Computed values

CHC(O)O* + O* → CC(O)O* + OH* on Mo(321) | rev-vdW-DF2 | length of the breaking C-H bond in the transition state 1.53 Å | TS H···O distance (bond formation) 1.25 Å | transition-state imaginary-mode wavenumber with immobile slab atoms, sign dropped 1483 cm⁻¹ | q$_{Bader}$(ads) at the TS -2.57 e | zero-point energy contribution to the forward activation barrier -0.11 eV